Calculated properties

Within r2SCAN+D3(BJ), a two-dimensional structure of ordered InTe0.5Se0.5 (R3m) (1 layer) is found to have a hole mass (harmonic mean over directions) of 0.239 m_e.
ordered AuBr0.25Cl0.75 (Imm2) was studied in PBEsol, where its hole mass (harmonic mean over directions) equals 0.363 m_e, its highest zone-centre vibration of the computed cell equals 336.1 cm⁻¹ and its energy of mixing from AuCl and AuBr in the I41/amd structure equals -0.105 meV/atom.
Bi1 Ge2 Sb1 Te5 (Cm) was studied in r²SCAN (remark: doubtful: the gap is so narrow that the bands may be inverted), where its hole mass (harmonic mean over directions) equals 0.087 m_e.
Hg2ZnTe3 (Imm2) was studied in r²SCAN (remark: doubtful: the gap is so narrow that the bands may be inverted), where its hole mass (harmonic mean over directions) equals 0.054 m_e.
ordered Ga0.4Al0.6P0.6As0.4 (Cm) was studied in PBEsol, where its hole mass (harmonic mean over directions) equals 0.246 m_e, its shear modulus (Hill average) equals 45.32 GPa and its Young's modulus (Hill average) equals 114.3 GPa.
Within rev-vdW-DF2, Ge1 N8 Si4 Zr1 (Pm) is found to have a hole mass (harmonic mean over directions) of 1.270 m_e.
A two-dimensional structure of paraguanajuatite (bismuth(III) selenide) (2 layers) was studied in PBE, where its hole mass (harmonic mean over directions) equals 0.429 m_e.
Within LDA, ordered Mg0.25Cd0.25Zn0.5O (P3m1) is found to have a hole mass (harmonic mean over directions) of 0.641 m_e, a shear modulus (Hill average) of 32.48 GPa, a Young's modulus (Hill average) of 90.34 GPa, an elastic constant C11 of 180.8 GPa and an elastic constant C12 of 110.6 GPa.